Computed values

We ran N12 on Pb substituting for Ge in orthorhombic LaIr2GeP (No. 67) (site fraction 1/6) and found that its electronic DOS in a window of about ±0.4 eV centered on the Fermi energy is 0.599 states/eV per atom.

We ran SOGGA on the (110) surface of cubic CaCuBi (No. 216) (slab thickness = 11.6 Å) (remark: doubtful) and found that its electron work function is 3.3 eV.